Computed values

Formula, Symmetry, Case, Theory, Remark, Result
Co2Nb2Pd, P4/mbm, -, r²SCAN, "The state that began with all its spins parallel has moments of quite other sizes, and lies 15 meV per spin above this order in r2SCAN, which is far less than in the model. So its spins don't follow the model, and none of these values can be relied on", mean spins by Hirshfeld partitioning (Co) 0.76 μB
Hf4Ir2Rh, R-3m, 193Ir Mössbauer parameters, r²SCAN, -, Ir quadrupole splitting 0.51 mm/s; electric field gradient Vzz at Ir 3.32 ×10²¹ V/m²; EFG asymmetry (Ir) 0.00
AlSb0.25As0.75/AlSb0.5625As0.4375 heterostructure on a (001) InP substrate, -, -, HSE06 + spin-orbit coupling, -, conduction band discontinuity ΔEc (positive if higher in the second layer) 0.158 eV
BBaF10P, P-62m, electrons as charge carriers, r²SCAN + spin-orbit coupling, -, 600 K Seebeck coefficient when doped to 1e+21 carriers per cubic centimeter -21 μV K⁻¹
Ga3AlN4, Cm, -, r²SCAN, -, "refractive index n for polarisation along θ = 62° from z, φ = 0° from x 2.277"
In2O5Sr2, C2/m, "Cl incorporated on the O sublattice, Wyckoff 2a (0, 0, 0), at the chemical potential limit that most favors the defect", r²SCAN with HSE06 band edges, further charges may be stable, "E_f(q = +1, EF = E_VBM) -0.44 eV"
SrLa2Au6, P6/mmm, 197Au Mössbauer spectrum, r²SCAN, -, Au quadrupole splitting 3.53 mm/s; electric field gradient Vzz at Au 32.6 ×10²¹ V/m²; EFG asymmetry (Au) 0.38
Cs3Np2O7, P21/m, -, r²SCAN, -, total magnetic moment per atom 0.0 μB per atom
Mn2VTe4, C2/m, -, r²SCAN + spin-orbit coupling, -, μ_orb of Mn (spins ∥ [1 0 0.14]) 0.035 Bohr magnetons; μ_orb of V (spins ∥ [1 0 0.14]) -0.052 Bohr magnetons; μ_orb of Mn (spins ∥ [0.21 0 1]) 0.041 Bohr magnetons; μ_orb of V (spins ∥ [0.21 0 1]) 0.003 Bohr magnetons
CoY2Zn, P21/m, -, r²SCAN, -, Neel temperature 183 K; T_MFA 217 K; Weiss temperature θW -126 K; magnon bandwidth W 141 meV; maximum magnon velocity v_max 65 km/s; velocity of the slowest spin waves 36 km/s
NbN on top of GaN(0001), -, -, r²SCAN, -, interface energy per unit area 0.33 J m-2
Cl4MnNa2, Pbam, -, r²SCAN + spin-orbit coupling, -, Mn orbital moment for magnetization along the c axis 0.004 Bohr magnetons; mL(Mn) with spins along the a direction 0.005 Bohr magnetons
AcO6TmW, P312, "Mn incorporated on the W sublattice, under the most favorable growth conditions for the defect", r²SCAN with HSE06 band edges, -, "E_f(q = +2, EF = E_VBM) 1.68 eV; E_f(q = +1, EF = E_VBM) 2.19 eV; E_f(q = 0, EF = E_VBM) 3.26 eV; E_f(q = -1, EF = E_VBM) 4.68 eV; E_f(q = -2, EF = E_VBM) 6.17 eV; E_f(q = -3, EF = E_VBM) 10.46 eV"
MnZrSnO6, P42nm, -, r²SCAN + spin-orbit coupling, -, Mn orbital moment for magnetization along the c axis -0.015 Bohr magnetons; mL(Mn) with spins along the a direction -0.018 Bohr magnetons
AgFe(SeO4)2, C2/m, at 300 K, r²SCAN+U, -, percentage of the inverse lifetime of heat-carrying phonons due to four-phonon collisions 17; tunnelling contribution as a percentage of thermal conductivity 25
LaFeAl3, Pm-3m, -, r²SCAN, "The state that began with all its spins parallel has lost its moments, and lies 38 meV per spin above this order in r2SCAN, which is far less than parallel spins do in the model. So its spins don't follow the model, and none of these values can be relied on", Weiss temperature θW -48 K